{"formula": "amorphous SiO2 with one OH group per six Si atoms (Si36O75H6 model)", "case": "reaction Si-OH + CH3OH → Si-OCH3 + H2O of one molecule with one Si-OH bond, at one 1.62 Å bond picked for a low product, with the attacked Si bonded to 4 O, and the leaving O to 1 H and 1 Si at an angle of 115° to the bond", "xc": "r2SCAN on r2SCAN+rVV10 geometries", "remark": "the same calculation in r2SCAN+rVV10 missed its lab check on reaction energies; the glass is a bond-switching model", "reaction energy E_rxn (w.r.t. the isolated molecule and bare glass, by-product outgassed, negative if downhill) [eV]": 0.00}
{"formula": "otherwise adsorbate-free GaAs(110) surface", "case": "reaction CH3* + H* → CH4(g) (recombinative desorption) at two bonded surface atoms (Ga-CH3 and P-H), 1.35 nm² cell", "xc": "RPBE//r2SCAN+rVV10", "remark": "not checked against measurements", "reaction energy with products at infinite separation [eV]": -0.33, "ΔE(ads. products), pre-desorption reaction energy [eV]": -0.20, "product desorption energy [eV]": -0.14}
{"formula": "reaction Rh(acac)(cod)* → Rh(cyclo[CCH2CH2CHCHCH2CH2CH])(acac)* + H* on Rh(211)", "case": "acac: acetylacetonate, cod: 1,5-cyclooctadiene", "xc": "optB88-vdW//rev-vdW-DF2", "remark": "this method puts whole depositions too far uphill; an adsorbate's ring lies on the surface, and has nearly left its metal", "energy change of the surface reaction, each species adsorbed on its own [eV]": -0.32}
{"formula": "GeS2 (amorphous)", "case": "reaction Ge-S + H2S → Ge-SH + H-S of one molecule with one Ge-S bond, at one 2.42 Å bond picked for a low product, with the attacked Ge bonded to 2 S, and the leaving S to 2 Ge at an angle of 89° to the bond", "xc": "PBE0-D3(BJ) on r2SCAN+rVV10 geometries", "remark": "the same calculation in r2SCAN+rVV10 missed its lab check on reaction energies; a learned potential made the glass; other bonds change too; the search may have missed a lower form", "overall reaction energy from the free gas molecule and guest-free glass to the product (negative if downhill) [eV]": -0.29}
{"formula": "the reaction Ta(CH3)(NH)Cl2* → Ta(CH3)Cl2* + NH* on N-terminated ε-TaN(10-11)", "xc": "r2SCAN+rVV10//rev-vdW-DF2", "remark": "this method puts whole depositions too far uphill", "energy change of the surface reaction, each species adsorbed on its own [eV]": 0.08}
{"formula": "conversion of surface-bound MoF6 and BH2 into surface-bound MoF5 and BH2F on Mo(111)", "xc": "r2SCAN+rVV10//rev-vdW-DF2", "remark": "this method puts whole depositions too far uphill", "energy change of the surface reaction, each species adsorbed on its own [eV]": -1.81}
{"formula": "NH2NH* → NH2N* + H* on Ir(100)", "xc": "rev-vdW-DF2", "remark": "not checked against measurements", "energy change of the surface reaction, each species adsorbed on its own [eV]": -0.11}
{"formula": "CH3C(CH)OH* → CH3C(CH)O* + H* on Co/Si-terminated CoSi2(110)", "xc": "optB88-vdW//rev-vdW-DF2", "remark": "not checked against measurements", "energy change of the surface reaction, each species adsorbed on its own [eV]": -0.69}
{"formula": "otherwise H-terminated Si(110)", "case": "reaction SnCl3* + H* → SnCl2* + HCl(g) (elimination from an adsorbed fragment; the group's Cl leaves with the other site's H, and its Sn atom bonds to that site) at two bonded surface atoms (Ge-SnCl3 and Ge-H), 1.25 nm² cell", "xc": "HSE06-D3(BJ)//r2SCAN+rVV10 with a ωB97M-V cluster correction", "remark": "not checked against measurements", "reaction energy ΔE with the products at infinite separation [eV]": 2.29, "ΔE to the adsorbed products (before desorption) [eV]": 2.15, "gaseous product desorption energy [eV]": 0.14}
{"formula": "fluorinated α-Al2O3(0001), with 15.3 F per nm²", "case": "ligand transfer F* + SiBr4 → Br* + SiFBr3, which hands Br to a top Al atom (originally bonded to 3 O and 3 F), 1.37 nm² cell", "xc": "ωB97M-V//r2SCAN+rVV10", "remark": "not checked against measurements; a surface atom is also pulled from its site; the product has a lower form", "reaction energy from the separated reactants to the separated products [eV]": 2.22, "E_des of the gaseous product [eV]": 0.46}
{"formula": "Hf2Si2O5N2 (amorphous)", "case": "reaction Si-O + H2 → Si-H + H-O of one molecule with one Si-O bond, at one 1.63 Å bond picked for a low product, with the attacked Si bonded to 1 O and 3 N, and the leaving O to 1 Si and 2 Hf at angles of 123° and 126° to the bond", "xc": "r2SCAN on r2SCAN+rVV10 geometries", "remark": "the same calculation in r2SCAN+rVV10 missed its lab check on reaction energies; a learned potential made the glass; other bonds change too; the search is unsure in glasses with a metal", "overall reaction energy from the free gas molecule and guest-free glass to the product (negative if downhill) [eV]": 0.19}
{"formula": "the reaction CH3CCHC(CH2)O* → CH3CCHCCH2* + O* on Al/Cu-terminated θ-CuAl2(101)", "xc": "RPBE//rev-vdW-DF2", "remark": "not checked against measurements", "energy change of the surface reaction, each species adsorbed on its own [eV]": -0.69}